According to DFT (r2SCAN), LaY3Sc4O12 [Pm] (remark: signs depend on the cell's orientation) has a piezoelectric strain constant d31 of -0.3 pC/N, a piezoelectric strain constant d32 of 0.4 pC/N, a piezoelectric strain constant d33 of 1.0 pC/N and a piezoelectric strain constant d35 of -0.8 pC/N.
At the r²SCAN+rVV10 and r²SCAN level, HgCd2Se3 [Cc] (remark: signs depend on the cell's orientation) shows a piezoelectric strain constant d11 of 5.0 pC/N, a piezoelectric strain constant d12 of -5.2 pC/N, a piezoelectric strain constant d13 of 0.2 pC/N, a piezoelectric strain constant d15 of 7.1 pC/N, a piezoelectric strain constant d24 of 8.1 pC/N and a piezoelectric strain constant d26 of -9.3 pC/N.
At the r²SCAN+rVV10 and r²SCAN level, MgBe2Te3 [Cc] (remark: signs depend on the cell's orientation) shows a piezoelectric strain constant d11 of -0.2 pC/N, a piezoelectric strain constant d12 of -0.1 pC/N, a piezoelectric strain constant d13 of 0.3 pC/N, a piezoelectric strain constant d15 of -1.5 pC/N, a piezoelectric strain constant d24 of -1.6 pC/N and a piezoelectric strain constant d26 of 0.1 pC/N.
According to r²SCAN+rVV10 and r²SCAN, Sr2GeS4 [Ama2] (remark: signs depend on the cell's orientation) has a piezoelectric strain constant d15 of -30.6 pC/N, a piezoelectric strain constant d24 of 8.3 pC/N, a piezoelectric strain constant d31 of -11.9 pC/N, a piezoelectric strain constant d32 of 1.7 pC/N and a piezoelectric strain constant d33 of 9.0 pC/N.
According to PBEsol+U, Eu2GeSe4 [P21] (remark: signs depend on the cell's orientation) has a piezoelectric strain constant d14 of 0.2 pC/N, a piezoelectric strain constant d16 of -4.8 pC/N, a piezoelectric strain constant d21 of 2.8 pC/N, a piezoelectric strain constant d22 of -13.6 pC/N, a piezoelectric strain constant d23 of 1.5 pC/N and a piezoelectric strain constant d25 of 4.3 pC/N.
According to r²SCAN+U and HSE06, LaMnSbO6 [P312] (remark: signs depend on the cell's orientation) has a piezoelectric strain constant d14 of 4.9 pC/N and a piezoelectric strain constant d22 of -4.3 pC/N.
At the r²SCAN+U and HSE06 level, CuNi2TeO6 [P1] (remark: signs depend on the cell's orientation) shows a piezoelectric strain constant d21 of 0.8 pC/N, a piezoelectric strain constant d22 of -0.9 pC/N, a piezoelectric strain constant d23 of -0.7 pC/N, a piezoelectric strain constant d24 of 0.7 pC/N, a piezoelectric strain constant d25 of -1.6 pC/N and a piezoelectric strain constant d26 of -0.7 pC/N.
At the DFT (r2SCAN) level, ZGP [P-4m2] (remark: signs depend on the cell's orientation) shows a piezoelectric strain constant d15 of 2.1 pC/N and a piezoelectric strain constant d31 of 0.0 pC/N.